Computed values

crystal  symmetry  system  theory  remark  electronic density of states near the Fermi level (within about 0.4 eV) [states/eV per atom]
CoRu2Si6  Immm  -  DFT (PBEsol)  -  0.338
spinel Co2SiO4  -  neutral antisite Si on the Co sublattice (Si_Co), supercell of 28 atoms  DFT (PBE)  doubtful  0.412